Al1 B5 N6 in R3, at p = 2 GPa; DFT (PBEsol); m_e* 0.45 m_0
monoclinic GaAlO3, (010) biaxial strain, ε_∥ = +2.4%, ε_⊥ = 0; DFT (PBE); E_strained − E_unstrained 14.44 meV per atom; average in-plane normal stress (+ tensile, − compressive) 9.367 GPa
Hf1 Nb1 Si2 Ta2 in Amm2, at p = 6 GPa; SCAN; average DOS within approximately ±0.2 eV of the Fermi level 0.634 states/eV per atom
Co6 Pd1 in C2/m; DFT (PBEsol); average DOS within approximately ±0.2 eV of the Fermi level 1.059 states/eV per atom; degree of spin polarisation around E_F -72.95 %; largest atomic spin magnetic moment 1.703 μ_B
Bi2 Ni4 O9 in P21; PBE+U; length of lattice vector a 5.957 Å; lattice constant b 8.367 Å; unit cell dimension c 7.772 Å; conventional-cell β 92.50 °
zinc blende SiGe; DFT (PBE); volume per atom 22.1 A^3/atom
Co2 Fe1 In1 O5 in P63/mmc; PBE+U; length of lattice vector a 3.378 Å; unit cell dimension c 22.52 Å
AlN in P63/mmc; DFT (PBEsol); total energy with respect to the NaCl-type structure 165.3 meV per atom